DFT results

When orthorhombic Y6Ag5In (#65) is calculated with r2SCAN, the average Bader charge of Y is 1.58 e, the average Bader charge of Ag is -1.58 e and the average Bader charge of In is -1.58 e.

We ran r2SCAN on cubic ZnSi23 (#223) and found that its average Bader charge of Zn is 0.21 e and its average Bader charge of Si is -0.01 e.

We ran r2SCAN+U on trigonal SrYPuO6 (#163) and found that its average Bader charge of Sr is 1.70 e, its average Bader charge of Y is 2.23 e, its average Bader charge of Pu is 2.74 e and its average Bader charge of O is -1.11 e.

When orthorhombic Pd8SnBi2 (#71) is calculated with r2SCAN, the average Bader charge of Pd is -0.25 e, the average Bader charge of Sn is 0.84 e and the average Bader charge of Bi is 0.58 e.

When Au4In3Sb3 (P3m1) is calculated with r2SCAN, the average Bader charge of Au is -0.74 e, the average Bader charge of In is 0.68 e and the average Bader charge of Sb is 0.31 e.

When monoclinic Sr2Ni5Si4 (#12) is calculated with r2SCAN, the average Bader charge of Sr is 1.38 e, the average Bader charge of Ni is -0.56 e and the average Bader charge of Si is 0.01 e.

We ran r2SCAN+rVV10 on orthorhombic C6H8MnO4S2 (#18) and found that its average Bader charge of Mn is 1.52 e, its average Bader charge of H is 0.08 e, its average Bader charge of C is 0.50 e, its average Bader charge of O is -1.29 e and its average Bader charge of S is -0.02 e.

We ran r2SCAN on trigonal YBiIrO6 (#163) and found that its average Bader charge of Y is 2.26 e, its average Bader charge of Bi is 2.08 e, its average Bader charge of Ir is 2.23 e and its average Bader charge of O is -1.10 e.

When orthorhombic TiSn3O8 (#71) is calculated with r2SCAN, the average Bader charge of Ti is 2.41 e, the average Bader charge of Sn is 2.62 e and the average Bader charge of O is -1.28 e.

When orthorhombic NaSi2N3 (#36) is calculated with r2SCAN, the average Bader charge of Na is 0.85 e, the average Bader charge of Si is 3.19 e and the average Bader charge of N is -2.41 e.

When monoclinic dicalcium aluminosilicate (Ca2Al2SiO7) (#4) is calculated with r2SCAN, the average Bader charge of Ca is 1.65 e, the average Bader charge of Al is 2.56 e, the average Bader charge of Si is 3.31 e and the average Bader charge of O is -1.67 e.

We ran r2SCAN on LaYNiPd (Amm2) and found that its average Bader charge of La is 1.25 e, its average Bader charge of Y is 1.56 e, its average Bader charge of Ni is -1.28 e and its average Bader charge of Pd is -1.53 e.

When C4H12N2O6V2 (P21/c) is calculated with r2SCAN+U+rVV10, the average Bader charge of N is -1.13 e, the average Bader charge of H is 0.24 e, the average Bader charge of V is 2.24 e, the average Bader charge of C is 0.26 e and the average Bader charge of O is -1.03 e.

When tetragonal Cs2TiBr4 (#139) is calculated with r2SCAN+U+rVV10, the average Bader charge of Cs is 0.85 e, the average Bader charge of Ti is 1.47 e and the average Bader charge of Br is -0.79 e.

We ran r2SCAN+rVV10 on orthorhombic Tl4PbI6 (#55) and found that its average Bader charge of Tl is 0.59 e, its average Bader charge of Pb is 1.00 e and its average Bader charge of I is -0.56 e.

We ran r2SCAN+U on monoclinic Fe2OF2 (#15) and found that its average Bader charge of Fe is 1.51 e, its average Bader charge of O is -1.36 e and its average Bader charge of F is -0.83 e.

We ran r2SCAN+U on RbK4Np3O12 (I4/mmm) and found that its average Bader charge of Rb is 0.87 e, its average Bader charge of K is 0.88 e, its average Bader charge of Np is 2.87 e and its average Bader charge of O is -1.08 e.

When triclinic Ag5Br7 (#2) is calculated with r2SCAN+rVV10, the average Bader charge of Ag is 0.59 e and the average Bader charge of Br is -0.42 e.

We ran r2SCAN on hexagonal SrZnSi (#194) and found that its average Bader charge of Sr is 1.39 e, its average Bader charge of Zn is -0.21 e and its average Bader charge of Si is -1.18 e.

When rhombohedral BaSn2As2 (#166) is calculated with r2SCAN+rVV10, the average Bader charge of Ba is 1.28 e, the average Bader charge of Sn is 0.51 e and the average Bader charge of As is -1.15 e.

We ran r2SCAN on orthorhombic MnPd4Al (#65) and found that its average Bader charge of Mn is 0.90 e, its average Bader charge of Pd is -0.69 e and its average Bader charge of Al is 1.87 e.

When rhombohedral BaPd6Al12 (#166) is calculated with r2SCAN, the average Bader charge of Ba is 1.16 e, the average Bader charge of Pd is -2.91 e and the average Bader charge of Al is 1.36 e.

When monoclinic C6H6S5 (#14) is calculated with r2SCAN+rVV10, the average Bader charge of C is -0.24 e, the average Bader charge of H is 0.05 e and the average Bader charge of S is 0.22 e.

We ran r2SCAN on monoclinic Ti2Rh3Zn2 (#12) and found that its average Bader charge of Ti is 1.50 e, its average Bader charge of Rh is -1.06 e and its average Bader charge of Zn is 0.08 e.

When cubic Mg3InN (#221) is calculated with r2SCAN, the average Bader charge of Mg is 1.62 e, the average Bader charge of In is -2.32 e and the average Bader charge of N is -2.54 e.

When monoclinic AuZnSb2 (#8) is calculated with r2SCAN, the average Bader charge of Au is -0.63 e, the average Bader charge of Zn is 0.42 e and the average Bader charge of Sb is 0.11 e.

When tetragonal La2ZrIr4Ge3 (#115) is calculated with r2SCAN, the average Bader charge of La is 1.59 e, the average Bader charge of Zr is 1.56 e, the average Bader charge of Ir is -1.24 e and the average Bader charge of Ge is 0.07 e.

When BaGa2(P2O7)2 (P-1) is calculated with r2SCAN, the average Bader charge of Ba is 1.71 e, the average Bader charge of Ga is 2.15 e, the average Bader charge of P is 3.89 e and the average Bader charge of O is -1.54 e.

We ran r2SCAN+U+rVV10 on monoclinic CoBrF (#12) and found that its average Bader charge of Co is 1.34 e, its average Bader charge of Br is -0.56 e and its average Bader charge of F is -0.78 e.

When Mn2IBr3 (P-3m1) is calculated with r2SCAN+U+rVV10, the average Bader charge of Mn is 1.32 e, the average Bader charge of I is -0.58 e and the average Bader charge of Br is -0.69 e.

When orthorhombic RhPSe (#61) is calculated with r2SCAN, the average Bader charge of Rh is 0.12 e, the average Bader charge of P is 0.17 e and the average Bader charge of Se is -0.30 e.

We ran r2SCAN on trigonal BaPtTaO6 (#149) and found that its average Bader charge of Ba is 1.71 e, its average Bader charge of Pt is 1.81 e, its average Bader charge of Ta is 2.99 e and its average Bader charge of O is -1.09 e.